{"compound": "Nb6MoW3", "space_group": "Amm2", "method": "PET-MAD-S 1.6 (machine-learned potential)", "formation energy [eV/atom]": -0.03}
{"compound": "In3GaP3Bi", "space_group": "Pmm2", "method": "GGA-PBEsol", "remark": "metallic, and in good metals electrons carry most of the heat; the lattice part leaves out scattering by electrons, so may be too high", "lowest optical phonon at the zone centre (negative if imaginary) [cm⁻¹]": 24.51, "mean lattice thermal conductivity at 300 K [W/(m K)]": 4.733, "mean lattice thermal conductivity at 300 K with a single isotope of each element [W/(m K)]": 4.763}
{"compound": "Li7O2I3", "space_group": "I4/mmm", "method": "GGA-PBEsol", "electron effective mass [m_e]": 0.86}
{"compound": "Si7C", "space_group": "P-4m2", "system": "(001)-plane biaxial strain: +0.5%", "method": "optB88-vdW", "volume [Å³/atom]": 18.2}